DFT results

cubic intermetallic Cu₄Zr₃Pd (space group Im3̄m) | PET-OMat-S (machine-learned potential) | maximum zone-centre vibrational frequency of the computational cell: 218.9 cm⁻¹
CuAu-type GaInP₂ | GFN1-xTB (tight binding) | maximum zone-centre vibrational frequency of the computational cell: 361.9 cm⁻¹
orthorhombic HfGeO₄ (space group Cmmm) | PBE | maximum zone-centre vibrational frequency of the computational cell: 769.4 cm⁻¹
hexagonal GeO₂ | LDA | maximum zone-centre vibrational frequency of the computational cell: 913.9 cm⁻¹
monoclinic Mn₂Na₆C₂AsPO₁₄ (space group Pm) | PET-OMat-S (machine-learned potential) | maximum zone-centre vibrational frequency of the computational cell: 1487 cm⁻¹ | E_mix (ref. Na₃MnCPO₇ and Na₃MnCAsO₇, both P21/m): 1.842 meV atom⁻¹
monoclinic Te₅Se (space group C2) | PET-OMAD-S+D3(BJ) (machine-learned potential) | maximum zone-centre vibrational frequency of the computational cell: 130.4 cm⁻¹
hawleyite (CdS) | PBE+D3(BJ) | maximum zone-centre vibrational frequency of the computational cell: 286.9 cm⁻¹
cubic Cd₄SeS₃ (space group P4̄3m) | WC | maximum zone-centre vibrational frequency of the computational cell: 291.4 cm⁻¹
tetragonal tin silicide (SnSi₃) (space group P4̄m2) | GFN1-xTB (tight binding) | maximum zone-centre vibrational frequency of the computational cell: 453.6 cm⁻¹ | alloy formation energy referenced to the Fd3̄m phases of silicon and tin: 77.84 meV atom⁻¹
SiSe₂, nanosheet | r2SCAN | maximum zone-centre vibrational frequency of the computational cell: 497.7 cm⁻¹
tetragonal MgNa₄Te₂BrCl (space group I4mm) | PBE+D3(BJ) (remark: doubtful) | maximum zone-centre vibrational frequency of the computational cell: 298.7 cm⁻¹
HfTiNb2O8 (space group Cm) | SevenNet-l3i5 (machine-learned potential) | maximum zone-centre vibrational frequency of the computational cell: 731.2 cm⁻¹
rhombohedral GaAlPAs (space group R3m) | GFN1-xTB (tight binding) | maximum zone-centre vibrational frequency of the computational cell: 421.2 cm⁻¹
diamond cubic Si (space group Fd3̄m) | PBEsol | maximum zone-centre vibrational frequency of the computational cell: 509.8 cm⁻¹
monoclinic hafnium zirconium oxide (HfZrO₄) (space group P2₁) | PBEsol | maximum zone-centre vibrational frequency of the computational cell: 753.8 cm⁻¹
orthorhombic Ag₄SeSO₈ (space group F222) | SevenNet-l3i5 (machine-learned potential) | maximum zone-centre vibrational frequency of the computational cell: 971.7 cm⁻¹ | E_mix (ref. Ag₂SO₄ and Ag₂SeO₄, both Fddd): -0.486 meV atom⁻¹
monoclinic zinc cadmium tin oxide (ZnCd₂Sn₃O₆) (space group Cm) | SevenNet-l3i5+D3(BJ) (machine-learned potential) | maximum zone-centre vibrational frequency of the computational cell: 524.4 cm⁻¹ | E_mix (ref. CdSnO₂ and ZnSnO₂, both Cm): 3.924 meV atom⁻¹
tetragonal thallium aluminum selenide (TlAlSe₂) (space group I4/mcm) | PBEsol | maximum zone-centre vibrational frequency of the computational cell: 396.1 cm⁻¹
rhombohedral aluminum gallium hydride (Al₃GaH₁₂) (space group R3̄m) | AM05 | maximum zone-centre vibrational frequency of the computational cell: 1828 cm⁻¹ | E_mix (ref. AlH₃ and GaH₃, both Fd3̄m): 7.411 meV atom⁻¹
monoclinic indium aluminum gallium nitride (In₂AlGaN₄) (space group Pm) | MACE-MPA-0+D3(BJ) (machine-learned potential) | maximum zone-centre vibrational frequency of the computational cell: 703.4 cm⁻¹ | E_mix (ref. InGaN₂ and InAlN₂, both Pmn21): -1.164 meV atom⁻¹
tetragonal thallium indium sulfide (TlIn₃S₄) (space group I4̄2m) | PET-OMat-S (machine-learned potential) | maximum zone-centre vibrational frequency of the computational cell: 301.5 cm⁻¹
cubic calcium magnesium lead germanide (Ca₄MgPb₃Ge₄) (space group P4̄3m) | SevenNet-l3i5 (machine-learned potential) | maximum zone-centre vibrational frequency of the computational cell: 202.4 cm⁻¹
zinc-blende SiC | GFN1-xTB (tight binding) | maximum zone-centre vibrational frequency of the computational cell: 712.9 cm⁻¹
Ga6Te4SeS, sheet | PET-MAD-S 1.6 (machine-learned potential) | maximum zone-centre vibrational frequency of the computational cell: 329.4 cm⁻¹ | E_mix (reference: Ga₃Te₂Se and Ga₃Te₂S sheets of the same type): 0.357 meV atom⁻¹
Ag3BiSe3 (space group R3c) | AM05 | maximum zone-centre vibrational frequency of the computational cell: 200.5 cm⁻¹
monoclinic Ga₂Ag₂SeS₃ (space group C2) | PBEsol | maximum zone-centre vibrational frequency of the computational cell: 344.7 cm⁻¹ | E_mix (ref. AgGaS₂ and AgGaSe₂, both I4̄2d): 3.265 meV atom⁻¹
cubic intermetallic LaGd₃Pt₄Bi₄ (space group P4̄3m) | PBE | maximum zone-centre vibrational frequency of the computational cell: 145.2 cm⁻¹ | highest spin moment of any atom: 6.953 Bohr magnetons | E_mix (ref. GdPtBi and LaPtBi, both F4̄3m): 4.977 meV atom⁻¹
tetragonal SnC₃Si₁₂ (space group I4̄m2) | PET-OMAD-S (machine-learned potential) | maximum zone-centre vibrational frequency of the computational cell: 678.6 cm⁻¹ | E_mix (ref. SnSi₃ and CSi₃, both P4̄m2): 116.5 meV atom⁻¹
Ru2CoPt4Ge2Si2 (space group P3m1) | MACE-MPA-0 (machine-learned potential) | maximum zone-centre vibrational frequency of the computational cell: 332.8 cm⁻¹
monoclinic Zn₄MgS₂O₃ (space group Cm) | r2SCAN | maximum zone-centre vibrational frequency of the computational cell: 547.7 cm⁻¹ | E_mix (ref. MgZn₄O₅ and MgZn₄S₅, both Imm2): 57.05 meV atom⁻¹
AuP2I (space group Pmma) | PET-OMat-S (machine-learned potential) | maximum zone-centre vibrational frequency of the computational cell: 415.0 cm⁻¹
hexagonal lithium bismuth barium nitride (LiBiBa₆N₂) (space group P6̄m2) | SevenNet-0 (machine-learned potential) | maximum zone-centre vibrational frequency of the computational cell: 304.1 cm⁻¹ | E_mix (ref. LiBa₃N and BiBa₃N, both P63/mmc): -19.13 meV atom⁻¹